Calculated properties

When a Hf dopant on a Sc site (Hf_Sc) in Ga2Pt2ScCa (space group P-3m1) (1/6 substitution) is calculated with r²SCAN, the DOS near EF (about ±0.4 eV) is 0.538 states/eV per atom.
We ran r²SCAN on a Pt dopant on a Pd site (Pt_Pd) in PdTiTe4 (space group P-3m1) (1/4 substitution) and found that its DOS near EF (about ±0.4 eV) is 0.560 states/eV per atom.
When the neutral C vacancy (V_C) (next to 3 Al and 3 Ta) in Ta2Al4C5 (space group C2/m) (supercell size: 33 atoms) is calculated with r²SCAN, the DOS near EF (about ±0.4 eV) is 0.135 states/eV per atom.
We ran r²SCAN on the neutral C vacancy (V_C) (next to 1 Mo, 2 W and 3 Zr) in MoWZr2C4 (space group P2/m) (supercell size: 32 atoms) and found that its DOS near EF (about ±0.4 eV) is 0.307 states/eV per atom.